Calculated properties

crystal & space group & system & functional & remark & γ$_{surf}$ [J m⁻²] \\
\hline
Ga$_{3}$Zn$_{5}$Th$_{8}$Si$_{10}$ & Amm2 & (113)-oriented surface & DFT (r2SCAN) & - & 1.12 \\
CdLu$_{2}$Se$_{4}$ & Imma & (110)-oriented surface & r2SCAN+rVV10 & - & 0.51 \\
V$_{16}$PtAg$_{8}$Ca$_{3}$O$_{48}$ & P4 & (001)-oriented surface & DFT (r2SCAN) & may be polar & 0.61 \\
HfGa & Cmcm & (001) surface & DFT (PBEsol) & - & 2.15 \\
Al$_{16}$Zn$_{8}$Li$_{16}$Se$_{37}$S$_{2}$ & P1 & (010)-oriented surface & r2SCAN+rVV10 & perhaps lowered by a distortion & 0.73 \\
SnCu$_{6}$O$_{8}$ & Fm-3m & (110)-oriented surface & r2SCAN+U+rVV10 & - & 1.23 \\
AlMnTa & Cmcm & (023)-oriented surface & DFT (r2SCAN) & - & 2.43 \\
CuP$_{15}$ & P2$_{1}$/c & (001)-oriented surface & DFT (r2SCAN) & - & 0.10 \\
Al$_{10}$TlNi$_{16}$P$_{2}$ & P4/mmm & (001)-oriented surface, spin polarisation off & DFT (r2SCAN) & - & 0.21 \\
ordered Ta$_{1.5}$Nb$_{0.5}$Ni & Fd-3m & (100)-oriented surface, spin polarisation off & DFT (r2SCAN) & - & 2.49 \\
SnCd$_{14}$Te$_{16}$ & Cm & (010)-oriented surface & r2SCAN+rVV10 & - & 0.43 \\
La2Ta2C3 & C2/m & (20-1) surface & DFT (r2SCAN) & - & 1.46 \\
Al$_{3}$OsLu$_{2}$ & R-3m & (20-25)-oriented surface & DFT (r2SCAN) & - & 1.78 \\
AlCo$_{4}$Si$_{3}$ & R3 & (10-11)-oriented surface & DFT (r2SCAN) & - & 2.09 \\
Al$_{2}$AgLiS$_{4}$ & I-4 & (110)-oriented surface & DFT (r2SCAN) & - & 0.64 \\
RbGeOF & Pna2$_{1}$ & (010)-oriented surface & DFT (r2SCAN) & - & 0.07 \\
Sn$_{3}$BN$_{3}$ & P6$_{3}$/m & (0001)-oriented surface & DFT (r2SCAN) & - & 0.46 \\
AlMg$_{2}$CaSrLiN$_{4}$ & P2$_{1}$/m & (001)-oriented surface & DFT (r2SCAN) & - & 1.19 \\
GaZnLuO$_{4}$ & P4$_{1}$22 & (110)-oriented surface & DFT (r2SCAN) & may be polar & 1.61 \\
ErNiIn & P-62m & (10-11) surface, no spin & DFT (r2SCAN) & - & 1.38 \\
Ag8Al7MoF32 & P-1 & (1-11) surface & DFT (r2SCAN) & - & 0.56 \\
Al$_{6}$Nb$_{3}$ZrSc$_{4}$ & P6mm & (10-11)-oriented surface & DFT (r2SCAN) & - & 1.83 \\
Ni$_{3}$YP$_{3}$ & I4/mmm & (105)-oriented surface, spin polarisation off & DFT (r2SCAN) & - & 1.11 \\
InAgTe$_{2}$ & I-42d & (100)-oriented surface & r2SCAN+rVV10 & perhaps lowered by a distortion & 0.46 \\